Task: estimate the r2SCAN+rVV10 result for an isolated slab with 6 metal-atom layers built from bulk ferroelectric Pca21 HfO2 in the (100) orientation (c as the polar axis, uptake of 1 HCl per surface in a 25 Å² cell) (remark: not checked against measurements; sensitive to the arrangement of H).
Answer: absolute value of the vacuum-level discontinuity across the film 0.00 eV and change in ionization potential relative to the bare film (from the bulk VBM, averaged over both surfaces) 0.45 eV

Q: What does LDA on r2SCAN+rVV10 geometries give for a free-standing (111) film of 5 cation layers cut from monoclinic (P21/c) ZrO2 (with 5 H2O taken up on each face per 49 Å² cell) (remark: not checked against measurements; some molecules are loosely bound and turn easily; sensitive to the arrangement of H)?
A: The absolute value of the vacuum-level discontinuity across the film is 0.01 eV.

Task: estimate the PBEsol on r2SCAN+rVV10 geometries result for a free-standing (110) film of 8 cation layers cut from monoclinic (P21/c) Hf0.5Zr0.5O2 (Hf and Zr in alternate planes, with 4 H2O taken up on each face per 38 Å² cell) (remark: not checked against measurements; some molecules are loosely bound and turn easily; sensitive to the arrangement of H).
Answer: absolute value of the vacuum-level discontinuity across the film 0.11 eV

Task: estimate the LDA on r2SCAN+rVV10 geometries result for a freestanding anatase (I41/amd) TiO2 (101) slab with 4 cation layers ((2×1) surface cell of 39 Å², 2 HCl adsorbed per side) (remark: not checked against measurements; sensitive to the arrangement of H).
Answer: absolute value of the vacuum-level discontinuity across the film 0.00 eV